First-principles data

compound; space group; case; functional; remark; result
PtEuGe3; I4mm, #107; -; DFT (PBEsol); -; largest spin moment on one atom 6.517 μB
hexagonal gadolinium(III) oxide; -; -; DFT (r2SCAN); -; largest spin moment on one atom 6.750 μB
AgMn4C2As; P-6m2, #187; -; PBEsol+SOC; -; "largest spin moment on one atom 2.445 μB; largest orbital moment on one atom, in size 0.019 μB"
FeCaLiO3; C2, #5; -; r2SCAN0; -; largest spin moment on one atom 4.233 μB
Mn3HgSe3Te; P3m1, #156; -; TASK; not the ground state; "largest spin moment on one atom 4.530 μB; hole mass (harmonic mean over directions) 0.287 m_e"
V2TiK6F18; P-3m1, #164; -; PBE+U; -; largest spin moment on one atom 0.980 μB
Al2CoSeO8; Cmmm, #65; with the lattice vectors of CoAl2TeO8; HSEsol; -; largest spin moment on one atom 0.852 μB
Fe2K6O5; Cm, #8; -; SOGGA; -; largest spin moment on one atom 3.232 μB
Co3CdO4; R-3m, #166; -; DFT (PBEsol); -; "largest spin moment on one atom 2.355 μB; density of states within about 0.4 eV of the Fermi level 1.062 states/eV per atom"
Co2La2O5; Pbam, #55; -; hybrid DFT (HSE06); -; largest spin moment on one atom 2.715 μB
TiVO4; I41md; -; hybrid DFT (HSE06); -; largest spin moment on one atom 0.993 μB
SnCrRbSe4; P1, #1; -; hybrid DFT (HSE06); -; largest spin moment on one atom 3.162 μB
NiLaO6Br; P312, #149; two-up, one-down spin sequence; revPBE0; -; largest spin moment on one atom 1.688 μB
TlMoOCl4; C2, #5; -; rev-vdW-DF2; -; largest spin moment on one atom 0.771 μB
HoSCl; Pmmn; +0.75% uniaxial strain along [001]; HSE06+D3(BJ); doubtful: the run may have ended in a false, metastable or unconverged electronic or spin state; largest spin moment on one atom 3.949 μB
TiLiTl2Cl6; P-3m1, #164; -; DFT (r2SCAN); -; largest spin moment on one atom 0.852 μB